We ran PBE bands corrected to HSE06 with PBE electron-phonon scattering, in energy-diffusion and device equations on a 3C-BP voltage-blocking layer 20 µm thick with a dopant concentration of 3·10¹⁵ cm⁻³ and found that its V_(BR) is 514 V and its E<sub>max</sub> at breakdown is 0.770 MV/cm.

When a 12-micron film of 2H GaN doped to a level of 5 x 10^15 per cm³ is calculated with PBE bands corrected to HSE06 with PBE electron-phonon scattering, in energy-diffusion and device equations, the V_(BR) is 1620 V.

When a 1.5 µm, 1×10¹⁵ cm⁻³ doped AlGa<sub>3</sub>As<sub>2</sub>P<sub>2</sub> layer is calculated with VASP (mBJ), the V_(BR) is 73.7 V and the E<sub>th</sub> for electron-initiated impact ionization is 3.23 eV.

When a 7 µm zinc-blende AlN layer doped at 1×10¹⁶ cm⁻³ is calculated with VASP (PBE), the V_(BR) is 1690 V, the E<sub>max</sub> at breakdown is 3.18 MV/cm, the log10 tunnel current at BV is -10.9 A/cm² and the electron drift speed at breakdown is 1.04 10⁷ cm/s.

When 0.7 µm of AlAs, doped to 1e15 cm⁻³ is calculated with VASP (PBE), the V_(BR) is 30.9 V, the E<sub>th</sub> for electron-initiated impact ionization is 2.98 eV and the electric field at α<sub>p</sub> = 10⁴ cm⁻¹ is 0.482 MV/cm.

When 1.06 µm of GaP, doped to 3e16 cm⁻³ is calculated with VASP (mBJ), the V_(BR) is 51.9 V, the electron drift speed at breakdown is 0.636 10⁷ cm/s and the electric field at α<sub>p</sub> = 10⁴ cm⁻¹ is 0.505 MV/cm.

When a 1 µm, 1×10¹⁵ cm⁻³ doped GaAs layer is calculated with diode avalanche simulation with ionisation coefficients from HSE06-matched PBE bands and PBE phonons, the V_(BR) is 30.7 V.

We ran Quantum ESPRESSO (PBE) on a 20 µm zinc-blende AlGaN<sub>2</sub> layer doped at 1.4×10¹⁶ cm⁻³ and found that its V_(BR) is 1130 V, its E<sub>max</sub> at breakdown is 2.56 MV/cm, its log10 tunnel current at BV is -5.95 A/cm² and its electric field F at α<sub>e</sub> = 10⁴ cm⁻¹ is 3.22 MV/cm.